First-principles data

Task: estimate the r²SCAN result for neutral Ga_Sc (14-fold site) in Co1 Ga2 Sc4 Zn1 (No. 166) (32-atom cell, μi = μi(pure element)).
Answer: formation energy 1.25 eV

Q: What does HSE give for neutral Sr_Al (site 1 of 3) in Al4 In1 Sr2 Zn3 (No. 115) (30-atom cell, μi = μi(pure element)) (remark: doubtful: it includes the strain energy of another functional's geometry)?
A: The formation energy is 1.97 eV.

Task: estimate the GGA-PBEsol result for a neutral Ti vacancy in TiAgAl2 (P4/mmm) (32-atom cell, from the pure elements).
Answer: formation energy 1.89 eV

Task: estimate the r²SCAN result for a neutral Cr vacancy in CuCrS2 (R3m) (28-atom cell, from the pure elements) (remark: doubtful: it includes the strain energy of another functional's geometry).
Answer: formation energy 3.17 eV

Q: What does HSE06+D3(BJ) give for neutral V_Br (site 3 of 3) in Br3 Nb1 Se1 (No. 13) (40-atom cell, μi = μi(pure element)) (remark: doubtful: it includes the strain energy of another functional's geometry)?
A: The formation energy is 2.43 eV.

Task: estimate the r²SCAN result for neutral V_P in B4 Ga1 P4 Sb1 (No. 82) (30-atom cell, μi = μi(pure element)).
Answer: formation energy 4.60 eV

Task: estimate the HSE result for neutral V_W (site 1 of 2) in N6 Nb1 Ti1 W4 (No. 25) (48-atom cell, μi = μi(pure element)) (remark: doubtful: it includes the strain energy of another functional's geometry).
Answer: formation energy -2.28 eV

Task: estimate the HSE result for neutral Y_Cu in Cu1 Ni4 P3 Y2 (No. 115) (40-atom cell, μi = μi(pure element)) (remark: doubtful: it includes the strain energy of another functional's geometry).
Answer: formation energy 1.02 eV

Task: estimate the PET-OMAD-S (machine-learned potential) result for neutral Pt_Rh in Pt4 Rh1 Ta5 (No. 123) (40-atom cell, μi = μi(pure element)).
Answer: formation energy -0.46 eV

Q: What does GGA-PBEsol give for neutral V_Sb in Ir1 Sb2 Sc6 (No. 157) (27-atom cell, μi = μi(pure element))?
A: The formation energy is 3.71 eV.

Task: estimate the LDA result for a neutral Ga-on-Al antisite (site 3 of 3) in InGa3Al4As8 (C2) (32-atom cell, from the pure elements) (remark: doubtful: it includes the strain energy of another functional's geometry).
Answer: formation energy 0.35 eV

Task: estimate the LDA result for neutral Vac_N (5-fold site) in Ba2 N3 V1 (No. 63) (36-atom cell, μi = μi(pure element)) (remark: doubtful: it includes the strain energy of another functional's geometry).
Answer: formation energy 3.34 eV

Q: What does HSE give for a neutral Au interstitial in LaAuOS (Cmme) (32-atom cell, from the pure elements) (remark: doubtful: it includes the strain energy of another functional's geometry)?
A: The formation energy is 3.44 eV.

Q: What does HSE give for neutral Cd_i in As1 Bi1 Cd2 O6 (No. 36) (40-atom cell, μi = μi(pure element)) (remark: doubtful: it includes the strain energy of another functional's geometry)?
A: The formation energy is 3.33 eV.

Task: estimate the r2SCAN-L result for a neutral Y vacancy (12-fold site) in Y2Pt5Si2 (P4/mmm) (36-atom cell, from the pure elements) (remark: doubtful: it includes the strain energy of another functional's geometry).
Answer: formation energy 4.46 eV

Q: What does HSE give for neutral V_Sr in strontium disilicide (No. 166) (24-atom supercell, Si-rich conditions) (remark: doubtful: it includes the strain energy of another functional's geometry)?
A: The formation energy is 1.66 eV.

Task: estimate the BEEF-vdW result for a neutral Cu vacancy in Ti4Rh5Cu (P4/mmm) (40-atom cell, from the pure elements) (remark: doubtful: it includes the strain energy of another functional's geometry).
Answer: formation energy 0.84 eV

Q: What does TM give for neutral V_Au (site 3 of 3) in Au4 Ga1 La2 Si3 (No. 115) (30-atom cell, μi = μi(pure element)) (remark: doubtful: it includes the strain energy of another functional's geometry)?
A: The formation energy is 1.72 eV.

Task: estimate the r²SCAN result for neutral V_Pd (next to 4 Mg, 6 Pd and 4 Sc) in Mg2 Pd3 Sc1 (No. 123) (24-atom cell, μi = μi(pure element)).
Answer: formation energy 2.06 eV

Task: estimate the r2SCAN+D3(BJ) result for neutral Se_Sb (site 2 of 4) in Bi2 Sb4 Se4 Te5 (No. 1) (30-atom cell, μi = μi(pure element)).
Answer: formation energy 1.23 eV

Task: estimate the GGA-PBEsol result for a neutral Ca vacancy in BaCaBiBr (R-3m) (32-atom cell, from the pure elements).
Answer: formation energy 3.73 eV

Task: estimate the r²SCAN result for neutral N_i in N8 Sc5 Y3 (No. 8) (32-atom cell, μi = μi(pure element)).
Answer: formation energy 2.65 eV

Task: estimate the AM05 result for a neutral P-on-Ga antisite (4-fold site) in Ga2Al4N3P3 (Cm) (24-atom cell, from the pure elements) (remark: doubtful: it includes the strain energy of another functional's geometry).
Answer: formation energy 1.96 eV

Q: What does HSE give for neutral V_Rh (5-fold site) in La1 P2 Rh2 (No. 139) (30-atom cell, μi = μi(pure element)) (remark: doubtful: it includes the strain energy of another functional's geometry)?
A: The formation energy is 2.89 eV.

Task: estimate the r²SCAN result for neutral V_P (site 4 of 8) in Nb5 P8 Ta3 (No. 8) (32-atom cell, μi = μi(pure element)).
Answer: formation energy 4.46 eV

Task: estimate the r²SCAN result for neutral V_Te (next to 4 Ge and 2 Sn) in Ge3 Se1 Sn1 Te3 (No. 8) (48-atom cell, μi = μi(pure element)).
Answer: formation energy 2.15 eV

Q: What does BEEF-vdW give for neutral V_Mg (site 2 of 3) in Ge3 Mg4 Sn1 Sr2 (No. 115) (30-atom cell, μi = μi(pure element)) (remark: doubtful: it includes the strain energy of another functional's geometry)?
A: The formation energy is 1.82 eV.

Q: What does GGA-PBEsol give for neutral V_Se (site 2 of 3) in Ga2 S1 Se3 Zn1 (No. 1) (35-atom cell, μi = μi(pure element))?
A: The formation energy is 2.46 eV.

Task: estimate the GGA-PBEsol result for a neutral vanadium antisite on the hafnium site in Hf2 Rh1 V3 (No. 166) (24-atom cell, μi = μi(pure element)).
Answer: formation energy 1.10 eV

Q: What does LDA give for a neutral Al vacancy (next to 1 P and 3 Sb) in GaAlPSb (P3m1) (48-atom cell, from the pure elements) (remark: doubtful: it includes the strain energy of another functional's geometry)?
A: The formation energy is 2.22 eV.

Q: What does HSE give for a neutral Ti vacancy (site 3 of 4) in ZrTi4VN6 (P1) (36-atom cell, from the pure elements) (remark: doubtful: it includes the strain energy of another functional's geometry)?
A: The formation energy is 3.01 eV.

Task: estimate the MS1 result for a neutral Ta vacancy (next to 1 Ni and 3 Ru) in Ta2RuNiSi2 (R3m) (24-atom cell, from the pure elements) (remark: doubtful: it includes the strain energy of another functional's geometry).
Answer: formation energy 3.09 eV